Calculated properties

Calculations on an isolated slab with 6 metal-atom layers built from bulk P21/c ZrO₂ in the (001) orientation (2×1 cell, bare, doped with 1 Sr for Zr and 1 O vacancy per 54 Å² cell, dopants in the second cation layer) with PBEsol on r2SCAN+rVV10 geometries (remark: not checked against measurements) yield a solution energy (taking up rock-salt SrO and giving off monoclinic ZrO2) of 0.276 eV per Sr and a change on doping in the vacuum-level step (face near the dopants minus far face) of -0.94 eV.